Calculated properties

A Mn_Sc center (12-fold site) in As2MoSc6 (space group P-62m, hexagonal) (1 out of 18) was studied in r²SCAN, where its density of states N(E) averaged over approximately EF ± 0.4 eV equals 0.631 states/eV per atom, its spin polarization P close to the Fermi level equals -0.56 %, its net magnetic moment of the simulation cell (spin only) equals 4.317 Bohr magnetons and its max. atomic spin moment ms equals 4.008 Bohr magnetons.